First-principles data

When the zirconium vanadium boride Zr2V2B3 [No. 12] is calculated with AM05, the DOS near EF (about ±0.2 eV) is 0.670 states/eV per atom.
When the tungsten niobium carbide W2Nb2C3 [No. 12] is calculated with PBEsol+DMFT, the largest long-lived d-shell local moment in the paramagnetic state is 0.030 μB, the highest instantaneous on-site magnetic moment of the d electrons is 1.677 μB and the quasi-particle mass in units of the bare band mass is 1.036.
When the Ti-Co compound Ti5Co2 [No. 15] (at 10 GPa) is calculated with r2SCAN meta-GGA (remark: doubtful: the cell's symmetry or starting geometry may have kept it from a lower structure), the lattice parameter a is 13.24 Å, the length of lattice vector b is 5.552 Å, the lattice constant c is 5.396 Å, the ρ is 5.983 g/cm3, the average distance from each atom to its closest neighbor is 2.280 Å and the shortest Ti–X distance (X in the first shell) is 2.172 Å.
When Ba2MnP2O8 [No. 12] (+1.6% biaxial strain in the (001) plane, other dimensions held) is calculated with r2SCAN meta-GGA, the largest on-site spin moment is 4.320 μB, the elastic strain energy is 4.383 meV/atom and the average in-plane stress (tensile positive) is 2.558 GPa.